Computed values

GFN1-xTB (tight binding) run on ordered In0.4Ga0.6P0.8As0.2 (Cm, #8), at 2 GPa finished: atomic volume = 23 Å³ per atom
DFT (PBEsol) run on Zr4TaC4 (I4/m, #87) finished: atomic volume = 14 Å³ per atom